First-principles data

| compound | symmetry | case | theory | remark | ΔE_f [eV per atom] |
|---|---|---|---|---|---|
| Cd3Se2Te | #164 | - | rev-vdW-DF2 | - | -0.4 |
| Ga3AlNAs3 | #156 | - | SevenNet-0 (machine-learned potential) | - | -0.2 |
| HfGeSeTe3 | #36 | - | rev-vdW-DF2 | - | -0.6 |
| WMo5Al2 | P-4m2 | - | r2SCAN+D3(BJ) | doubtful: it includes the strain energy of another functional's geometry | -0.2 |
| LiGe6 | #63 | - | HSE06 | - | 0.1 |
| InGa2AlSb4 | #40 | - | SevenNet-l3i5+D3(BJ) (machine-learned potential) | - | -0.1 |
| Cu2MnSiS3Se | #8 | - | MACE-MPA-0 (machine-learned potential) | - | -0.5 |
| SrLa4Mg | #123 | - | WC | - | 0.0 |
| TiNbRh6Ga4 | #65 | - | PBEsol | - | -0.7 |
| SrCuSe2 | #123 | - | PBEsol | - | -1.0 |
| In4B2As5Sb | #156 | - | rSCAN | doubtful: it includes the strain energy of another functional's geometry | 0.1 |
| ZrTeSe | #1 | P1 order with 67% unlike pairs | HSE06 | doubtful: it includes the strain energy of another functional's geometry | -1.1 |
| Fe2SnSi | #123 | - | PBEsol | - | -0.1 |
| Na2NiCuAs2 | #187 | - | RPA@r2SCAN | doubtful: it includes the strain energy of another functional's geometry | -0.3 |
| CsRbCd2SbP | #164 | - | SOGGA | - | -0.3 |
| Co4Pd5PtNi2 | P1 | P1 order with 35% unlike pairs | HSE06 | doubtful: it includes the strain energy of another functional's geometry | -0.3 |
| TaNb2Mo3 | #139 | I4/mmm order with 67% unlike pairs | LDA | doubtful: it includes the strain energy of another functional's geometry | -0.1 |
| B7As3Bi4 | #160 | - | r²SCAN | - | 0.5 |
| CaTiH4 | R-3m | - | r²SCAN | - | -0.5 |
| Li2AgTaSeS3 | #9 | - | PBEsol | - | -0.8 |
| NdCo2Cd | #51 | - | MACE-MPA-0 (machine-learned potential) | - | -0.1 |
| Sr2NdRuO6 | #225 | - | r²SCAN | doubtful | -2.7 |
| Na5HCl4 | I4/mmm | - | r²SCAN | - | -1.7 |
| RuCo2PdNi4 | #115 | - | PBEsol | - | 0.1 |